DFT results

r²SCAN+SOC predicts that the tetragonal MoTi$_2$Sb(110) surface (P4/mmm, No. 123) (4.8-Å-thick slab) has a surface energy per unit area of 1.24 J m-2.
r2SCAN meta-GGA gives a neutral Rh-site vacancy in tetragonal PtRhScY (P4mm, No. 99) (supercell size: 32 atoms) a mean outward relaxation of the nearest neighbours around the defect of -0.003 Å and a maximum displacement of a host atom from its unrelaxed position of 0.042 Å.
PET-MAD-S 1.6 (machine-learned potential) predicts that monoclinic Ga$_2$Ca$_3$Ge$_4$ (C2/m, No. 12) (remark: without LO-TO splitting) has a highest Γ-point phonon frequency of 245 1/cm.
DFT (PBEsol) gives a (100) film of AgPd$_8$Fe$_2$ (slab thickness of about 13 Å, indexed in the ordered cell, Fe atoms nearest the surface replaced with Mn) a net spin moment of 0.84 μB/atom.
DFT (PBEsol) gives a neutral Pt-site vacancy in orthorhombic Ni$_7$PdPtFe$_3$ (Pmm2, No. 25) (supercell size: 48 atoms) a density of states N(E) averaged over approximately E$_F$ ± 0.4 eV of 0.890 states/eV per atom, a spin polarization ratio near the Fermi energy of -57.83 %, a net magnetic moment of the simulation cell (spin only) of 56.11 μB and a largest local spin magnetic moment μ$_{spin}$ of 3.032 μB.
SevenNet-l3i5 (machine-learned potential) gives orthorhombic ordered LaP$_{0.8}$As$_{0.2}$ (Immm, No. 71) an incompressibility of 72 GPa.
rev-vdW-DF2 predicts that tetragonal ZrMg (P4/nmm, No. 129) has a computed bandgap energy of 0.00 eV.
DFT-LDA gives Sn incorporated on the vanadium sublattice in tetragonal W$_2$VB$_2$ (P4/mbm, No. 127) (sublattice concentration 1/6) (remark: doubtful: it includes the strain energy of another functional's geometry) a ΔE$_{sub}$ of 4.35 eV.
r2SCAN meta-GGA predicts that monoclinic MoBa$_3$O$_6$ (C2/m, No. 12) has an average volume per atom of 16.9 A^3/atom.
CAM-B3LYP gives monoclinic BiSb$_3$Te$_3$S$_3$ (Pm, No. 6) a computed bandgap energy of 3.03 eV.
HSE06 hybrid DFT gives the (100) surface of ZrCoSi (Pnma) (12.8 Å film) (remark: doubtful: it includes the strain energy of another functional's geometry) a surface energy per unit area of 2.44 J m-2.
r2SCAN meta-GGA gives monoclinic ordered In$_2$Se$_{0.5}$S$_{0.5}$ (Pm, No. 6) a density of states N(E) averaged over approximately E$_F$ ± 0.4 eV of 0.233 states/eV per atom and an energy relative to the composition-weighted average of In$_2$Se and In$_2$S in their Cmcm forms of 5.291 meV per atom.